We ran DFT (r2SCAN) on Ruddlesden-Popper Ba2PbO4 (I4/mmm) and found that its formation energy per atom is -2.22 eV per atom. When Li5AuO4 (I-4) is calculated with r2SCANh, the formation energy per atom is -1.60 eV per atom. When RbUS2 (R-3m) is calculated with DFT (PBE), the formation energy per atom is -1.38 eV per atom. When Li2MnS2 (P-3m1) is calculated with DFT (r2SCAN), the formation energy per atom is -1.30 eV per atom. When Fe2O3 (P-1) is calculated with r2SCAN+U, the formation energy per atom is -1.64 eV per atom. Measurements on Fe2O3 (R-3c) find a formation enthalpy of -824.2 kJ/mol, or -1.708 eV/atom. When Sr2CuPdO4 (I-42m) is calculated with DFT (PBE), the formation energy per atom is -1.65 eV per atom. When Ca3Ir4Sb4 (I-43m) is calculated with DFT (r2SCAN), the formation energy per atom is -0.55 eV per atom. We ran DFT (r2SCAN) on Rb2HgO2 (I4/mmm) and found that its formation energy per atom is -1.16 eV per atom. We ran DFT (r2SCAN) on Na2Cu5S5 (R3m) and found that its formation energy per atom is -0.56 eV per atom. We ran r2SCAN+D4 on C2H6O2Se (P-1) and found that its formation energy per atom is -0.31 eV per atom. When UIrGe2 (Immm) is calculated with DFT (r2SCAN), the formation energy per atom is -0.64 eV per atom. We ran hybrid DFT (HSE06) on scheelite-type HfSiO4 (I41/a) and found that its formation energy per atom is -3.23 eV per atom. As measured, HfSiO4 (hafnon (zircon structure), I41/amd) has a formation enthalpy of -2050.6 kJ/mol (298 K, drop solution calorimetry). When Y2BrCl5 (P21/m) is calculated with r2SCAN+rVV10, the formation energy per atom is -2.57 eV per atom. We ran DFT (r2SCAN) on Fe(OH)Cl (Cmc21) and found that its formation energy per atom is -1.12 eV per atom. We ran vdW-DF3-opt2 on La4Te3I2 (P-3m1) and found that its formation energy per atom is -1.55 eV per atom. We ran DFT (r2SCAN) on LiPtAs (P63/mmc) and found that its formation energy per atom is -0.59 eV per atom. We ran r2SCAN+rVV10 on RbNa5Bi2 (P3m1) and found that its formation energy per atom is -0.48 eV per atom. We ran DFT (r2SCAN) on Gd2Cu4Ga5P9 (R3m) and found that its formation energy per atom is -0.60 eV per atom. When MnNi2Pd (P4/mmm) is calculated with r2SCAN+rVV10, the formation energy per atom is -0.21 eV per atom. When Cs4Ni3RhO8 (Amm2) is calculated with DFT (r2SCAN), the formation energy per atom is -1.26 eV per atom. We ran r2SCAN+U on Cs6FeMo2O10 (P-1) and found that its formation energy per atom is -1.98 eV per atom. We ran DFT (PBE) on Mg(IO3)2 (P21) and found that its formation energy per atom is -0.90 eV per atom. We ran r2SCAN+rVV10 on MgNi2Sb (Fm-3m) and found that its formation energy per atom is -0.21 eV per atom. When Sr2Pd2Al (Fdd2) is calculated with DFT (PBE), the formation energy per atom is -0.67 eV per atom.